Calculations on an O atom (bonded to 2 Ga and 2 Zn; to 1 In, 2 Ga and 2 Zn without the defect; 3.87 Å from the defect) at an O vacancy (charge 0; the missing O was bonded to 3 In; nearest metals In at 1.8 Å, In at 2.3 Å, In at 2.3 Å, Ga at 3.6 Å and Zn at 3.6 Å) in InGaZnO$_{4}$ in a low-density amorphous state at 5.53 g/cm³ with LAK on r2SCAN geometries (remark: such values missed their lab check; a learned potential made the glass) yield an oxygen-17 quadrupolar coupling C_Q of 3.06 MHz.